DFT results

InGaZnO4 with an amorphous structure, O atom (bonded to 1 In and 3 Zn; 2.60 Å from the defect) at an O vacancy holding one H (charge -1; as H on metal; the missing O was bonded to 2 In and 2 Zn; nearest metals Zn at 1.6 Å, Zn at 2.2 Å, In at 2.3 Å, In at 2.6 Å and Zn at 3.1 Å) | DFT (r2SCAN) (remark: not checked against measurements; a learned potential made the glass; it may ionize in a larger cell; metals trap two of the electrons, and in HSE06 such forms are almost never as stable as charge +1; includes a lasting rearrangement of the glass; without the cell's charged background, about 0.2 eV higher per unit of positive charge; with the core hole its sign may differ) | ΔEB(O 1s, initial state) with respect to the pristine-film O average: 0.09 eV | initial-state O 1s core-level binding energy shift relative to the same atom in the defect-free structure: 0.28 eV